Calculated properties

Formula & System & Method & Remark & Adsorption energy (negative if bound) [eV] \\
\hline
3-hexyne adsorbed on bare Mo(110) & molecularly adsorbed at 0.89 per nm² & r²SCAN+rVV10 & this method missed its lab check & -4.51 \\
P(OMe)3 adsorbed on hydroxylated α-Al2O3(0001), with 15.3 bridging OH per nm² & molecularly adsorbed at 0.73 per nm² & ωB97M-V//r²SCAN+rVV10 & not checked against measurements & -0.84 \\
CO on a GaN(0001) slab with OH on three out of four top Ga atoms and H2O on the others & molecularly adsorbed at 0.95 per nm² & rev-vdW-DF2//r²SCAN+rVV10 & not checked against measurements; the slab has an unscreened polarization field; the surface is metastable, as it has a lower form; at best metastable, as a reacted form is lower in r2SCAN+rVV10 & -0.18 \\
Mo(NMe2)4 adsorbed on β-Si3N4(0001) with 6.0 F and 6.0 NH per nm² & molecularly adsorbed at 0.67 per nm² & rev-vdW-DF2//r²SCAN+rVV10 & not checked against measurements & -0.48 \\